In2Al2PAs3 (space group P3m1) by DD-RSH-CAM => calculated band gap E_g 1.63 eV